We ran r²SCAN on ordered Cs₀.₂₅K₀.₂₅Rb₀.₅LiTe (space group I4mm) (+1.5% equibiaxial strain in (001)) (remark: without LO-TO splitting) and found that its highest optical phonon frequency at Γ is 312 cm⁻¹.

When CaIn₂O₄ (space group Cmcm) (+1% equibiaxial strain in (100)) is calculated with PBEsol, the wavenumber of the lowest-lying optical phonon at the Brillouin zone centre (negative if imaginary) is 51.09 cm⁻¹.

We ran HSE06 on PbMnF₆ (space group R3̄m) and found that its magnetic moment per atom is 0.38 μB per atom.

When AgAl (space group P2/m) is calculated with r²SCAN, the electron-phonon coupling strength λ is 0.407 and the electronic mean free path at room temperature is 12.04 nm.

We ran optB88-vdW on sphene (CaTiSiO₅) (space group C2/c) and found that its computed energy gap is 3.08 eV.

When BaSrCoNiO₆ (space group F4̄3m) is calculated with HSE06 (remark: doubtful), the atomic volume is 11.4 A^3/atom.

When MnInAl₂ (space group I4/mmm) is calculated with HSE06 (remark: doubtful), the ΔEf is 0.05 eV atom⁻¹.

When Y2CoGa3 (space group Cm) is calculated with r²SCAN, the atomic volume is 19.0 A^3/atom.